Simulation summary

RbNaGeF6 (No. 216) by r2SCAN+rVV10 -> magnetization M 0.00 μB per atom
NaRhGeO4 (No. 174) by r2SCAN -> magnetization M 0.00 μB per atom
CeRhPt2 (No. 164) by r2SCAN -> magnetization M 0.00 μB per atom
K2(AsF6)F (Cmcm) by r2SCAN -> magnetization M 0.00 μB per atom